## amorphous-phase ZrF₄, reaction ZrI2* + F* + HI(g) → ZrI3* + HF(g) at a top Zr atom (originally bonded to 6 F), 1.39 nm^2 surface supercell
r2SCAN+rVV10 results
remark: not checked against measurements; one site of one small amorphous model
reaction energy of the ligand's uptake: 0.77 eV